Simulation summary

r2SCAN meta-GGA run on Hf2RhGa3 (P6_3/mmc, hexagonal) (remark: metallic, and in good metals electrons carry most of the heat) finished: B/G ratio = 2.33, compressional wave velocity = 4.53 km/s, shear wave velocity = 2.36 km/s, v_m = 2.65 km/s, T_D = 308 K, amorphous limit of the lattice thermal conductivity = 0.79 W/(m K)
r2SCAN meta-GGA run on Dy2AuAl6Si4 (R-3m) (remark: metallic, and in good metals electrons carry most of the heat) finished: B/G ratio = 1.74, compressional wave velocity = 5.57 km/s, shear wave velocity = 3.17 km/s, v_m = 3.53 km/s, T_D = 390 K, amorphous limit of the lattice thermal conductivity = 0.91 W/(m K)
r2SCAN meta-GGA run on Ta4CoNi (I422, tetragonal) (remark: metallic, and in good metals electrons carry most of the heat) finished: B/G ratio = 2.97, compressional wave velocity = 4.74 km/s, shear wave velocity = 2.28 km/s, v_m = 2.57 km/s, T_D = 308 K, amorphous limit of the lattice thermal conductivity = 0.84 W/(m K)
r2SCAN+rVV10 run on C22H42 (P-1) finished: B/G ratio = 1.71, compressional wave velocity = 4.24 km/s, shear wave velocity = 2.43 km/s, v_m = 2.70 km/s, T_D = 412 K, amorphous limit of the lattice thermal conductivity = 1.3 W/(m K)
r2SCAN meta-GGA run on MgCoPd6 (P4/mmm, tetragonal) (remark: metallic, and in good metals electrons carry most of the heat) finished: B/G ratio = 3.39, compressional wave velocity = 4.60 km/s, shear wave velocity = 2.12 km/s, v_m = 2.39 km/s, T_D = 290 K, amorphous limit of the lattice thermal conductivity = 0.82 W/(m K)
r2SCAN+U+rVV10 run on Fe7Sb10O18Cl8 (P-1, triclinic) finished: B/G ratio = 2.34, compressional wave velocity = 3.37 km/s, shear wave velocity = 1.76 km/s, v_m = 1.97 km/s, T_D = 225 K, amorphous limit of the lattice thermal conductivity = 0.57 W/(m K)
r2SCAN meta-GGA run on ZrNiSi (Pnma) (remark: metallic, and in good metals electrons carry most of the heat) finished: B/G ratio = 1.61, compressional wave velocity = 6.90 km/s, shear wave velocity = 4.03 km/s, v_m = 4.47 km/s, T_D = 541 K, amorphous limit of the lattice thermal conductivity = 1.4 W/(m K)
r2SCAN meta-GGA run on Ti4Sn2CO (P-3m1) (remark: metallic, and in good metals electrons carry most of the heat) finished: B/G ratio = 1.88, compressional wave velocity = 6.11 km/s, shear wave velocity = 3.41 km/s, v_m = 3.79 km/s, T_D = 460 K, amorphous limit of the lattice thermal conductivity = 1.2 W/(m K)
r2SCAN meta-GGA run on ScMg5Pt6 (Cmmm) (remark: metallic, and in good metals electrons carry most of the heat) finished: B/G ratio = 2.11, compressional wave velocity = 4.40 km/s, shear wave velocity = 2.37 km/s, v_m = 2.65 km/s, T_D = 314 K, amorphous limit of the lattice thermal conductivity = 0.81 W/(m K)
r2SCAN meta-GGA run on monoclinic Gd2MoO6 finished: B/G ratio = 2.18, compressional wave velocity = 5.21 km/s, shear wave velocity = 2.78 km/s, v_m = 3.10 km/s, T_D = 391 K, amorphous limit of the lattice thermal conductivity = 1.1 W/(m K)
r2SCAN meta-GGA run on Ca6Ag3Sn5 (Cm) (remark: metallic, and in good metals electrons carry most of the heat) finished: B/G ratio = 1.90, compressional wave velocity = 3.98 km/s, shear wave velocity = 2.21 km/s, v_m = 2.47 km/s, T_D = 243 K, amorphous limit of the lattice thermal conductivity = 0.51 W/(m K)
r2SCAN meta-GGA run on Mn2FePt (I-4m2) (remark: metallic, and in good metals electrons carry most of the heat) finished: B/G ratio = 1.76, compressional wave velocity = 4.75 km/s, shear wave velocity = 2.70 km/s, v_m = 3.00 km/s, T_D = 373 K, amorphous limit of the lattice thermal conductivity = 0.98 W/(m K)